r²SCAN+rVV10 run on In0.75Mo0.25P (F-43m, #216), random solid solution finished: heat of formation = -0.13 eV/atom